Computed values

According to r2SCAN, Ta8Zn [I4/mmm] has an electronic DOS in a window of about ±0.2 eV centered on the Fermi energy of 0.873 states/eV per atom.
According to PBEsol, hexagonal NbNi3 [#194] has an electronic DOS in a window of about ±0.2 eV centered on the Fermi energy of 0.556 states/eV per atom.
At the LDA level, tetragonal TiRh4Al5 [#123] shows an electronic DOS in a window of about ±0.2 eV centered on the Fermi energy of 0.330 states/eV per atom.
According to optB88-vdW, monoclinic HfZr2O [#5] (at a pressure of 9 GPa) has an electronic DOS in a window of about ±0.2 eV centered on the Fermi energy of 0.623 states/eV per atom.
At the r2SCAN level, ZrMnZn3Hg [R3m] (+1.6% uniaxial strain along [0001]) shows an electronic DOS in a window of about ±0.2 eV centered on the Fermi energy of 0.624 states/eV per atom, a spin polarisation near the Fermi level of -25.95 % and a maximum local spin moment of 3.838 Bohr magnetons.
According to r2SCAN, monoclinic Sr2Fe2BiSbN [#8] (fixed Sr2Fe2BiAsN cell) has an electronic DOS in a window of about ±0.2 eV centered on the Fermi energy of 0.257 states/eV per atom, a spin polarisation near the Fermi level of 12.52 % and a maximum local spin moment of 2.627 Bohr magnetons.
At the PBEsol+SOC level, hexagonal SrMg5 [#191] shows an electronic DOS in a window of about ±0.2 eV centered on the Fermi energy of 0.566 states/eV per atom.
According to HSE06, monoclinic ZrTi3Si3Ge [#6] has an electronic DOS in a window of about ±0.2 eV centered on the Fermi energy of 0.244 states/eV per atom.
According to optPBE-vdW, BaIrRhO6 [P312] (remark: doubtful: the average over energy may be far from the value at the Fermi level itself, and can even change the other way) has an electronic DOS in a window of about ±0.2 eV centered on the Fermi energy of 0.704 states/eV per atom.
According to PBEsol, Mn4GaSn [Cmmm] has an electronic DOS in a window of about ±0.2 eV centered on the Fermi energy of 0.992 states/eV per atom.
According to LDA, orthorhombic TiPt3Li2 [#65] (fixed TiPt3Au2 cell) has an electronic DOS in a window of about ±0.2 eV centered on the Fermi energy of 0.444 states/eV per atom.
At the r2SCAN level, cubic MnPtNiSn [#216] (at a pressure of 4 GPa) shows an electronic DOS in a window of about ±0.2 eV centered on the Fermi energy of 0.447 states/eV per atom, a ⟨v_F⟩ of 6.662 10⁵ m/s, a spin polarisation near the Fermi level of -17.27 % and a maximum local spin moment of 3.953 Bohr magnetons.
According to r2SCAN+D3(BJ)-ATM, Nb3Sb2 [R-3m] (at 2 GPa) has an electronic DOS in a window of about ±0.2 eV centered on the Fermi energy of 0.656 states/eV per atom.
At the optB88-vdW level, epsilon-iron (+3% strain applied along the [1-100] axis) shows an electronic DOS in a window of about ±0.2 eV centered on the Fermi energy of 1.305 states/eV per atom, a ⟨v_F⟩ of 3.425 10⁵ m/s, an energy relative to the unstrained structure of 12.51 meV per atom and an applied uniaxial stress (σ > 0 for tension) of 12.66 GPa.
At the r2SCAN level, monoclinic PtCo2CuRuAl5 [#8] (+1.5% strain applied along the [010] axis) shows an electronic DOS in a window of about ±0.2 eV centered on the Fermi energy of 0.574 states/eV per atom, an energy relative to the unstrained structure of 2.051 meV per atom and an applied uniaxial stress (σ > 0 for tension) of 3.214 GPa.
According to r2SCAN+SOC, HfTiRh6 [P4/mmm] (+2.4% biaxial strain in the (001) plane) has an electronic DOS in a window of about ±0.2 eV centered on the Fermi energy of 0.912 states/eV per atom.
According to vdW-DF2, orthorhombic Ti5Mo [#38] has an electronic DOS in a window of about ±0.2 eV centered on the Fermi energy of 1.576 states/eV per atom.
According to r2SCAN, tetragonal ScPt3Ge [#99] has an electronic DOS in a window of about ±0.2 eV centered on the Fermi energy of 0.360 states/eV per atom, a shear modulus (VRH average) of 47.57 GPa, an E_VRH of 128.0 GPa, a single-crystal elastic constant C11 of 204.1 GPa, a single-crystal elastic constant C12 of 114.6 GPa and a single-crystal elastic constant C13 of 95.37 GPa.
According to HSE06, rhombohedral V3Cr3Sb2 [#155] (at a pressure of 10 GPa) (remark: doubtful: the average over energy may be far from the value at the Fermi level itself, and can even change the other way) has an electronic DOS in a window of about ±0.2 eV centered on the Fermi energy of 0.466 states/eV per atom.
According to SCAN, trigonal KTlZn2Bi2 [#164] has an electronic DOS in a window of about ±0.2 eV centered on the Fermi energy of 0.069 states/eV per atom.
According to HSE06, rhombohedral Ag6Sn [#166] has an electronic DOS in a window of about ±0.2 eV centered on the Fermi energy of 0.231 states/eV per atom.
According to r2SCAN, tetragonal Ti2MnIr2PdGa2 [#115] has an electronic DOS in a window of about ±0.2 eV centered on the Fermi energy of 0.287 states/eV per atom.
According to WC, tetragonal Sc6In2CN [#123] has an electronic DOS in a window of about ±0.2 eV centered on the Fermi energy of 0.393 states/eV per atom.
According to HLE17, rhombohedral Sn4SiGe3 [#160] (-1.5% strain applied along the [0001] axis) has an electronic DOS in a window of about ±0.2 eV centered on the Fermi energy of 0.086 states/eV per atom.